- wurtzite BeTe: PET-OMAD-S+D3(BJ) (machine-learned potential) lowest q = 0 optical phonon frequency ν<sub>opt</sub> (minus sign if imaginary) 65.15 cm⁻¹